Computed values

| crystal | case | functional | remark | result |
|---|---|---|---|---|
| Fm-3m LaBi(100) on P3121 GeO2(10-11) | - | r²SCAN+rVV10 | - | smallest cross-interface atomic separation 2.18 Å |
| Pnma SrNbO3(010) on Fd-3m Si(100) | - | r²SCAN+rVV10 with HSE06 band edges | this method failed a lab check: a barrier's change between two metals on one substrate | n-type Schottky barrier height 0.65 eV; p-type Schottky barrier height 0.47 eV |
| Nb6C5(110) contact to Ba2ZnBi2(011) | - | r²SCAN+rVV10 with HSE06 band edges | this method failed a lab check: a barrier's change between two metals on one substrate | n-type Schottky barrier height 0.31 eV; p-type Schottky barrier height -0.27 eV |
| film of orthorhombic SrZrO3(001) on ML WSe2 | - | r²SCAN+rVV10 | this method missed its lab check | film ε_∞,zz (z along the surface normal) 4.28 |
| Cmcm CaAg(001) on F-43m AlAs(110) | - | r²SCAN+rVV10 | - | smallest cross-interface atomic separation 2.58 Å; interface dipole (ID) -1.48 eV |
| La2GeI2 homobilayer (parent space group 166) | - | r²SCAN+rVV10 | this method failed a lab check: normal stiffness | normal stiffness per unit area 30.0 GPa/nm |
| PdZn/β-Ga2O3(100) metal-semiconductor junction | - | r²SCAN with HSE06 band edges | this method failed its lab check | n-type Schottky barrier height 0.64 eV; p-type Schottky barrier height 3.55 eV |
| interfacial La_Ti in the C49-TiSi2(131)/Si(111) contact | 0.65×10¹⁴ atoms/cm² | r²SCAN | an idealized interface; this method failed its lab check | interface segregation energy relative to bulk C49-TiSi2 -3.56 eV; n-type SBH modulation by the interfacial dopant, relative to the undoped contact -0.05 eV |
| bilayer with GaS on top of WSi2N4 | - | r²SCAN+rVV10 | - | E_b 16.69 meV/Å²; separation between the two sheets 3.358 Å; interfacial dipole shift 0.082 eV |
| I-42d MgGeAs2(110) on P-4m2 AlInP2(112) [zincblende (110)], fit 2 | - | r²SCAN+rVV10 | - | work of separation W_sep 1.70 J/m²; min. cross-interface atomic distance 2.37 Å; interfacial dipole step Δ_dip -0.22 eV |
| ScPt on 6H-SiC(000-1) | - | r²SCAN with HSE06 band edges | this method failed its lab check | n-type Schottky barrier height 1.53 eV; p-type Schottky barrier height 1.37 eV |
| P-62m TaN(10-10) on Pnma BaSi2O5(100) | - | r²SCAN+rVV10 with HSE06 band edges | this method failed a lab check: a barrier's change between two metals on one substrate | n-type Schottky barrier height 0.57 eV; p-type Schottky barrier height 6.11 eV |